L12 Fe3Ni in Pm-3m, +0.5% [001] uniaxial strain by PBEsol -> DOS near EF (about ±0.2 eV) 1.415 states/eV per atom, average Fermi velocity 2.591 10⁵ m/s, spin polarization near EF 15.58 %, maximum spin magnetic moment on a single atom 1.827 μ_B, total energy per atom referenced to zero strain 0.090 meV per atom, axial stress under uniaxial loading (tensile positive) 0.691 GPa
In2GaAlO6 in Cm, biaxial ε∥ = -1.2%, (100) plane by PBEsol -> volume per atom 11.5 A^3/atom